compound; system; theory; remark; shortest Zr–N bond length [Å]; largest bond length d(Zr–N) [Å]; min. Zr-N bond length (to surface) [Å]; length of the longest bond from zirconium to surface nitrogen [Å]; vertical distance above the highest heavy atom of the adsorbate-free surface [Å]
(101)-oriented α-cristobalite SiO₂ with 4.9 × 10¹⁴ surface NH₂ groups/cm²; "Zr atom (in C6H18N3Zr; bonded to 3 N, and to 2 N of the surface) of the adsorbed product of the step N-H* + Zr(NMe2)4 → N-Zr(NMe2)3* + HNMe2, θ = 0.61 nm⁻²"; r2SCAN+rVV10; "one of several forms of this termination; the surface is metastable, as it has a lower form; the product may have lower forms"; 2.07; 2.09; 2.13; 2.61; 1.5